First-principles data

* GdInN2 (space group R-3m), +2% biaxial strain in the (0001) plane: PET-OMat-S (machine-learned potential) volume 14.7 Å³ per atom
* Mn2NiO3 (space group P-3m1, #164), under uniaxial strain of -1.6% in the [0001] direction: rigid-ion Morse (force field) energy relative to the unstrained cell 1.799 meV/atom, uniaxial stress, positive in tension -3.455 GPa
* Mg4Ta2Se9 (space group P-3c1, #165): MACE-MPA-0 (machine-learned potential) lowest optical phonon at the zone centre (negative if imaginary) 27.22 cm⁻¹
* TiMoRu6 (space group P-6m2, #187), (11-20)-plane biaxial strain: -1.6%: PBEsol volume 13.6 Å³ per atom
* Sc2TaNbO8 (space group P2, #3), under uniaxial strain of -2.4% in the [100] direction: LDA energy relative to the unstrained cell 2.870 meV/atom, uniaxial stress, positive in tension -3.313 GPa
* MgCd2Zn3O6 (space group Cm, #8), (100)-plane biaxial strain: +3.6%: r²SCAN theoretical band gap 0.92 eV
* α-Zr (space group P63/mmc): MACE-MPA-0 (machine-learned potential) (remark: without LO-TO splitting) highest zone-center phonon frequency 108 cm⁻¹
* YGa2N3 (space group P21/m): LDA mean electron effective mass 0.26 electron masses
* NbSTe, sheet, on the lattice of PtSTe: r²SCAN density of states within about 0.2 eV of the Fermi level 1.175 states/eV per atom
* InGa3Se4 (space group P3m1): LDA theoretical band gap 0.41 eV
* AlInGa2As4 (space group P-4m2, #115), under uniaxial strain of -2.25% in the [110] direction: PBEsol theoretical smallest direct gap 0.289 eV
* Sr2AlTaO6 (space group P4/mmm), +2% biaxial strain in the (001) plane: PET-MAD-S 1.6 (machine-learned potential) volume 12.3 Å³ per atom